Relaxed structures from a DFT study of these cases:
- the C-P pair (interstitial C and P on Ru's site) in Ru (P63/mmc); 96-site supercell
- interstitial C in Ru (P63/mmc); 96-site supercell
- P on Ru's site in Ru (P63/mmc); 96-site supercell

They can include metastable forms, forms that only their symmetry keeps from distorting, and reference structures, such as a clean host or a free molecule. Many lattices were held, and may come from another functional. Learned potentials proposed many of the starting structures, and made any amorphous part.

A supercell with interstitial C and P in place of Ru (1 C, 1 P and 95 Ru atoms), relaxed in r2SCAN:
97
Lattice="10.8325 0 0 -5.4162 9.3812 0 0 0 12.8055" pbc="T T T"
Ru 5.331 1.514 1.022
Ru 8.207 1.498 1.03
Ru 4.036 3.927 1.046
P -1.214 3.99 0.997
Ru 6.755 4.013 1.03
Ru 1.357 8.568 1.046
Ru -0.001 1.525 1.068
Ru 2.713 1.56 1.067
Ru 1.365 3.917 1.073
Ru -2.742 6.272 1.068
Ru 0.013 6.259 1.073
Ru 2.704 6.252 1.068
Ru 5.421 6.253 1.067
Ru -4.06 8.601 1.065
Ru -1.355 8.606 1.067
Ru 4.063 8.604 1.067
C 6.772 2.346 2.144
Ru 6.768 0.68 3.245
Ru 1.356 0.784 3.204
Ru 4.034 0.765 3.221
Ru 9.508 0.763 3.22
Ru 0 3.131 3.208
Ru 2.719 3.134 3.203
Ru 5.327 3.176 3.245
Ru 8.242 3.195 3.179
Ru -1.35 5.471 3.208
Ru 1.361 5.476 3.212
Ru 4.063 5.465 3.206
Ru 6.769 5.508 3.22
Ru -2.705 7.818 3.204
Ru 0.011 7.824 3.203
Ru 2.702 7.822 3.206
Ru 5.416 7.818 3.206
Ru 0.004 1.563 5.338
Ru 2.705 1.564 5.341
Ru 8.134 1.566 5.344
Ru -1.343 3.915 5.343
Ru 1.359 3.906 5.34
Ru 6.778 3.916 5.344
Ru -2.706 6.258 5.338
Ru 0 6.259 5.34
Ru 2.709 6.255 5.339
Ru 5.419 6.258 5.341
Ru -4.06 8.601 5.336
Ru -1.355 8.597 5.341
Ru 4.067 8.6 5.341
Ru 5.41 1.56 5.354
Ru 4.051 3.917 5.37
Ru 1.356 8.585 5.37
Ru 1.354 0.78 7.47
Ru 4.058 0.78 7.471
Ru 6.772 0.78 7.47
Ru 9.482 0.786 7.468
Ru 0.003 3.126 7.476
Ru 2.706 3.128 7.474
Ru 5.415 3.13 7.47
Ru 8.127 3.129 7.465
Ru -1.354 5.475 7.476
Ru 1.35 5.47 7.47
Ru 4.06 5.476 7.475
Ru 6.775 5.473 7.468
Ru -2.71 7.819 7.47
Ru -0.001 7.815 7.474
Ru 2.71 7.814 7.475
Ru 5.417 7.818 7.47
Ru 0.001 1.561 9.598
Ru 2.704 1.563 9.602
Ru 5.413 1.562 9.6
Ru 8.126 1.562 9.605
Ru -1.354 3.909 9.614
Ru 1.354 3.911 9.607
Ru 4.057 3.909 9.6
Ru 6.77 3.911 9.605
Ru -2.71 6.256 9.598
Ru 0.001 6.253 9.607
Ru 2.702 6.251 9.604
Ru 5.417 6.254 9.6
Ru -4.062 8.599 9.601
Ru -1.356 8.596 9.602
Ru 1.351 8.595 9.6
Ru 4.062 8.6 9.6
Ru 1.352 0.784 11.735
Ru 4.049 0.774 11.709
Ru 6.769 0.773 11.719
Ru 9.491 0.77 11.709
Ru -0.006 3.128 11.745
Ru 2.7 3.129 11.733
Ru 5.408 3.131 11.719
Ru 8.136 3.134 11.728
Ru -1.357 5.467 11.745
Ru 1.356 5.474 11.738
Ru 4.057 5.475 11.73
Ru 6.767 5.489 11.709
Ru -2.707 7.815 11.735
Ru -0.002 7.81 11.733
Ru 2.708 7.812 11.73
Ru 5.414 7.816 11.73

A supercell with interstitial C and P in place of Ru (1 C, 1 P and 95 Ru atoms), relaxed in r2SCAN:
97
Lattice="10.8325 0 0 -5.4162 9.3812 0 0 0 12.8055" pbc="T T T"
Ru 5.311 1.503 0.907
Ru 8.212 1.516 1.035
Ru 4.033 3.931 1.05
Ru 6.773 4.009 1.035
Ru 1.359 8.563 1.05
Ru -0.004 1.557 1.066
Ru 2.714 1.566 1.074
Ru -1.327 3.924 1.053
Ru 1.353 3.907 1.071
Ru -2.716 6.254 1.066
Ru -0.002 6.254 1.071
Ru 2.712 6.257 1.071
Ru 5.423 6.252 1.071
Ru -4.066 8.597 1.075
Ru -1.349 8.603 1.074
Ru 4.064 8.606 1.071
C 6.689 2.298 2.074
Ru 6.762 0.684 3.243
Ru 1.351 0.787 3.202
Ru 4.038 0.768 3.205
Ru 9.507 0.767 3.225
Ru -0.013 3.129 3.203
Ru 2.717 3.132 3.196
Ru 5.327 3.169 3.243
Ru 8.184 3.162 3.232
Ru -1.359 5.461 3.203
Ru 1.352 5.471 3.21
Ru 4.059 5.462 3.206
Ru 6.772 5.504 3.225
Ru -2.705 7.813 3.202
Ru 0.008 7.823 3.196
Ru 2.698 7.82 3.206
Ru 5.417 7.818 3.205
Ru 0.002 1.562 5.342
Ru 2.704 1.564 5.342
Ru 1.351 3.905 5.336
Ru -2.709 6.257 5.342
Ru -0.005 6.253 5.336
Ru 2.709 6.255 5.339
Ru 5.413 6.259 5.341
Ru -4.059 8.601 5.333
Ru -1.355 8.595 5.342
Ru 4.065 8.594 5.341
Ru 5.406 1.557 5.357
Ru 8.13 1.558 5.353
Ru -1.348 3.912 5.358
Ru 4.048 3.91 5.377
Ru 6.769 3.916 5.353
Ru 1.348 8.586 5.377
Ru 1.353 0.78 7.469
Ru 4.059 0.78 7.489
Ru 6.768 0.778 7.475
Ru 9.483 0.78 7.469
Ru 0.001 3.128 7.475
Ru 2.702 3.128 7.468
Ru 5.412 3.127 7.475
Ru 8.126 3.128 7.469
Ru -1.353 5.473 7.475
Ru 1.351 5.471 7.464
Ru 4.061 5.475 7.475
Ru 6.771 5.477 7.469
Ru -2.71 7.817 7.469
Ru -0.002 7.812 7.468
Ru 2.71 7.816 7.475
Ru 5.421 7.821 7.469
Ru 0.006 1.562 9.603
Ru 2.715 1.569 9.607
Ru 5.405 1.557 9.62
Ru 8.13 1.565 9.599
Ru -1.35 3.911 9.604
Ru 1.355 3.911 9.603
Ru 4.058 3.918 9.598
Ru 6.774 3.913 9.599
Ru -2.706 6.26 9.603
Ru 0.003 6.254 9.603
Ru 2.706 6.253 9.598
Ru 5.417 6.26 9.598
Ru -4.063 8.599 9.601
Ru -1.346 8.603 9.607
Ru 1.36 8.591 9.598
Ru 4.067 8.597 9.598
P 3.912 0.695 11.654
Ru 1.347 0.772 11.74
Ru 6.806 0.756 11.707
Ru 9.48 0.777 11.713
Ru 0.006 3.128 11.735
Ru 8.133 3.132 11.72
Ru 2.708 3.158 11.736
Ru 5.412 3.17 11.707
Ru -1.35 5.477 11.735
Ru 1.353 5.472 11.745
Ru 4.059 5.476 11.731
Ru 6.767 5.476 11.713
Ru -2.72 7.817 11.74
Ru 0.027 7.802 11.736
Ru 2.71 7.813 11.731
Ru 5.423 7.822 11.737

A supercell with interstitial C and P in place of Ru (1 C, 1 P and 95 Ru atoms), relaxed in r2SCAN:
97
Lattice="10.8325 0 0 -5.4162 9.3812 0 0 0 12.8055" pbc="T T T"
Ru 5.39 1.548 1.045
Ru 8.107 1.509 1.025
Ru -1.359 3.905 1.029
Ru 6.715 3.918 1.025
Ru -0.013 1.559 1.065
Ru 2.698 1.561 1.069
Ru 1.341 3.9 1.067
Ru 4.04 3.909 1.054
Ru -2.718 6.245 1.064
Ru -0.013 6.248 1.065
Ru 5.414 6.246 1.062
Ru 2.704 6.251 1.071
Ru -4.068 8.596 1.063
Ru -1.362 8.592 1.069
Ru 1.343 8.58 1.053
Ru 4.053 8.6 1.061
C 7.305 2.645 2.512
Ru 6.752 0.741 3.196
Ru 9.512 0.747 3.201
Ru 1.347 0.788 3.2
Ru 4.05 0.776 3.203
Ru 0.005 3.111 3.201
Ru 2.7 3.128 3.204
Ru 5.369 3.132 3.195
Ru -1.362 5.495 3.199
Ru 1.344 5.469 3.203
Ru 4.062 5.461 3.202
Ru 6.758 5.519 3.202
Ru -2.709 7.812 3.2
Ru -0.004 7.815 3.204
Ru 2.696 7.825 3.202
Ru 5.406 7.816 3.202
P 8.461 3.37 3.598
Ru 0.008 1.558 5.346
Ru 2.71 1.568 5.336
Ru 5.427 1.572 5.342
Ru 8.141 1.561 5.339
Ru 1.365 3.907 5.345
Ru 4.075 3.909 5.338
Ru 6.773 3.928 5.34
Ru -2.71 6.268 5.347
Ru 0.003 6.269 5.346
Ru 2.71 6.257 5.334
Ru 5.418 6.258 5.341
Ru -4.057 8.605 5.335
Ru -1.351 8.602 5.336
Ru 1.358 8.614 5.339
Ru 4.064 8.602 5.341
Ru -1.273 3.955 5.46
Ru 1.36 0.782 7.472
Ru 4.07 0.787 7.468
Ru 6.774 0.788 7.473
Ru 9.49 0.785 7.472
Ru 0.034 3.115 7.511
Ru 2.718 3.132 7.474
Ru 5.421 3.127 7.475
Ru 8.125 3.128 7.477
Ru -1.347 5.508 7.51
Ru 1.365 5.479 7.473
Ru 4.067 5.477 7.468
Ru 6.778 5.482 7.474
Ru -2.705 7.823 7.473
Ru 0.008 7.825 7.474
Ru 2.713 7.82 7.468
Ru 5.423 7.822 7.472
Ru 0.006 1.561 9.608
Ru 2.713 1.562 9.604
Ru 5.42 1.564 9.601
Ru 8.128 1.56 9.602
Ru -1.347 3.911 9.606
Ru 1.366 3.914 9.611
Ru 4.06 3.91 9.601
Ru 6.77 3.912 9.602
Ru -2.706 6.258 9.609
Ru 0.012 6.26 9.61
Ru 2.713 6.255 9.605
Ru 5.416 6.258 9.603
Ru -4.058 8.6 9.605
Ru -1.351 8.602 9.604
Ru 1.355 8.595 9.601
Ru 4.067 8.595 9.602
Ru 1.354 0.782 11.738
Ru 4.059 0.778 11.735
Ru 6.763 0.769 11.718
Ru 9.494 0.771 11.711
Ru -0.001 3.119 11.737
Ru 2.703 3.124 11.735
Ru 5.403 3.125 11.719
Ru 8.124 3.125 11.727
Ru -1.36 5.473 11.736
Ru 1.355 5.471 11.747
Ru 4.058 5.471 11.737
Ru 6.771 5.487 11.712
Ru -2.706 7.814 11.738
Ru -0.004 7.813 11.735
Ru 2.707 7.812 11.737
Ru 5.413 7.814 11.737

A supercell with interstitial C and P in place of Ru (1 C, 1 P and 95 Ru atoms), relaxed in r2SCAN:
97
Lattice="10.8325 0 0 -5.4162 9.3812 0 0 0 12.8055" pbc="T T T"
Ru 8.124 1.485 1.021
Ru -1.286 3.948 1.021
Ru 6.702 3.948 1.021
Ru 0.01 1.558 1.071
Ru 2.708 1.562 1.064
Ru 5.406 1.558 1.071
Ru 1.355 3.906 1.063
Ru 4.061 3.906 1.063
Ru -2.708 6.266 1.071
Ru -0.002 6.256 1.063
Ru 2.708 6.254 1.065
Ru 5.418 6.256 1.063
Ru -4.061 8.6 1.064
Ru -1.355 8.6 1.064
Ru 1.351 8.6 1.063
Ru 4.065 8.6 1.063
C 8.124 3.127 2.107
Ru 6.735 0.741 3.201
Ru 9.514 0.741 3.201
Ru 1.353 0.782 3.203
Ru 4.063 0.782 3.203
Ru 0.052 3.117 3.201
Ru 2.708 3.133 3.204
Ru 5.364 3.117 3.201
Ru -1.337 5.523 3.201
Ru 1.347 5.468 3.199
Ru 4.069 5.468 3.199
Ru 6.753 5.523 3.201
Ru -2.708 7.817 3.203
Ru 0.005 7.815 3.204
Ru 2.708 7.826 3.199
Ru 5.411 7.815 3.204
P 8.124 3.127 3.817
Ru 0.009 1.558 5.336
Ru 2.708 1.562 5.339
Ru 5.407 1.558 5.336
Ru 1.356 3.908 5.343
Ru 4.061 3.908 5.343
Ru -2.708 6.264 5.336
Ru 0 6.256 5.343
Ru 2.708 6.254 5.332
Ru 5.417 6.256 5.343
Ru -4.061 8.6 5.339
Ru -1.355 8.6 5.339
Ru 1.352 8.599 5.343
Ru 4.064 8.599 5.343
Ru 8.124 1.497 5.379
Ru -1.296 3.942 5.379
Ru 6.713 3.942 5.379
Ru 1.355 0.781 7.47
Ru 4.061 0.781 7.47
Ru 6.756 0.775 7.49
Ru 9.493 0.775 7.49
Ru 0.013 3.118 7.49
Ru 2.708 3.127 7.475
Ru 5.404 3.118 7.49
Ru 8.124 3.127 7.478
Ru -1.356 5.488 7.49
Ru 1.356 5.473 7.469
Ru 4.06 5.473 7.469
Ru 6.772 5.488 7.49
Ru -2.708 7.819 7.47
Ru 0 7.818 7.475
Ru 2.708 7.816 7.469
Ru 5.416 7.818 7.475
Ru 0.004 1.561 9.6
Ru 2.708 1.561 9.604
Ru 5.412 1.561 9.6
Ru 8.124 1.558 9.601
Ru -1.349 3.912 9.601
Ru 1.359 3.912 9.605
Ru 4.057 3.912 9.605
Ru 6.765 3.912 9.601
Ru -2.708 6.259 9.6
Ru 0.005 6.257 9.605
Ru 2.708 6.254 9.604
Ru 5.412 6.257 9.605
Ru -4.06 8.601 9.604
Ru -1.356 8.601 9.604
Ru 1.354 8.594 9.605
Ru 4.062 8.594 9.605
Ru 1.354 0.782 11.734
Ru 4.062 0.782 11.734
Ru 6.758 0.777 11.726
Ru 9.491 0.777 11.726
Ru 0.01 3.119 11.726
Ru 2.708 3.127 11.733
Ru 5.406 3.119 11.726
Ru 8.124 3.127 11.71
Ru -1.356 5.485 11.726
Ru 1.355 5.473 11.736
Ru 4.061 5.473 11.736
Ru 6.772 5.485 11.726
Ru -2.708 7.818 11.734
Ru 0 7.818 11.733
Ru 2.708 7.816 11.736
Ru 5.417 7.818 11.733
